We ran scalar-relativistic Hartree-Fock on the Lu + Pb system (two neutral atoms in free space) (most stable electronic state found within the spin-unrestricted approach) (remark: unlike r2SCAN's) and found that its net number of unpaired spins at a separation of 0.7 Å is 3, its net number of unpaired spins at a separation of 0.8 Å is 3, its net number of unpaired spins at a separation of 1.2 Å is 3 and its net number of unpaired spins at a separation of 2.4 Å is 3.

We ran scalar-relativistic CCSD(T) on an isolated pair of neutral Lu and Hg atoms (lowest electronic state found, spin-unrestricted) (remark: unlike r2SCAN's) and found that its net number of unpaired spins at a separation of 1 Å is 1.

When an isolated pair of neutral Lu and Ta atoms (lowest electronic state found, spin-unrestricted) is calculated with scalar-relativistic r2SCAN, the net number of unpaired spins at a separation of 0.5 Å is 0.00, the net number of unpaired spins at a separation of 0.7 Å is 0.00, the net number of unpaired spins at a separation of 0.8 Å is 2, the net number of unpaired spins at a separation of 0.9 Å is 2, the net number of unpaired spins at a separation of 1 Å is 2 and the net number of unpaired spins at a separation of 1.1 Å is 2.